When a complex of a carbon interstitial and silicon-site phosphorus in 4H-SiC (P63mc) (4H polytype, charge +1, spin 1, on the hexagonal site of Si, about Cs symmetry, nucleus: C with 4 Si at 1.84 to 1.90 Å, 3.67 Å from the atom with the most spin, mean of 2 alike) is calculated with r2SCAN on HSE06 geometries, the local spin population from Voronoi analysis is 0.033 electrons.
When a complex of the hydrogen interstitial and the iron interstitial in Si-I (charge +2, spin 3/2, about Cs symmetry, nucleus: Si with 4 Si at 2.34 to 2.36 Å, 4.79 Å from the atom with the most spin, mean of 2 alike) is calculated with DD-PBE0 on HSE06 geometries, the local spin population from Voronoi analysis is 0.018 electrons.
We ran hybrid DFT (HSE06) on a hafnium interstitial in monoclinic HfO2 (charge +3, spin 1/2, about C1 symmetry, nucleus: Hf with 7 O at 2.00 to 2.24 Å, 2.92 Å from the atom with the most spin) and found that its local spin population from Voronoi analysis is 0.030 electrons and its integrated d spin density inside the atomic PAW sphere is 0.026 electrons.
When silicon-site carbon in β-Si3N4 (P63/m) (charge -1, spin 1/2, about C1 symmetry, nucleus: Si with 4 N at 1.72 to 1.77 Å, 3.0 Å from the atom with the most spin) is calculated with r2SCAN on HSE06 geometries (remark: this charge is never the stable one), the local spin population from Voronoi analysis is 0.024 electrons.
When a complex of the copper interstitial and silicon-site boron in α-quartz SiO2 (P3221) (charge +1, spin 1/2, about C1 symmetry, nucleus: Si with 4 O at 1.58 to 1.65 Å, 2.78 Å from the atom with the most spin) is calculated with DD-PBE0 on HSE06 geometries, the local spin population from Voronoi analysis is 0.001 electrons.
When a complex of a missing oxygen atom and a missing oxygen atom in hexagonal La2O3 (P-3m1) (charge -3, spin 3/2, on the O site with 4 La at a mean 2.39 Å and the O site with 4 La at a mean 2.39 Å, about C2h symmetry, nucleus: La with 7 O at 2.37 to 2.78 Å, 3.8 Å from the atom with the most spin, mean of 2 alike) is calculated with r2SCAN on HSE06 geometries (remark: the ground state is unsure), the local spin population from Voronoi analysis is -0.086 electrons.